First-principles data

DFT (r2SCAN) run on SnClF (stannous chlorofluoride) (space group Pnma, no. 62) finished: r2SCAN high-frequency relative permittivity = 3.91
DFT (r2SCAN) run on I3Li (space group P42/m, no. 84) finished: me* = 0.52 m_e
DFT (r2SCAN) run on MoO6Sb2 (space group Fmm2, no. 42) finished: ρ_calc = 5.54 g/cm³, ΔE vs. competing phases = 9 meV per atom, cohesion energy = 4.80 eV/atom
a calculation of effective masses (r²SCAN on HSE06+D3's structure, without spin-orbit coupling) run on HSTl (space group Cmc21, no. 36) finished: smallest principal effective mass of holes = 0.24 m_e, maximum eigenvalue of the hole effective-mass tensor = 1.31 m_e, energy separation between the highest and second-highest valence bands at the VBM k-point = 0.30 eV, smallest vertical gap to the next band up among states near the conduction band edge = 0.00 eV, minimum splitting between the top two valence bands near the VBM = 0.06 eV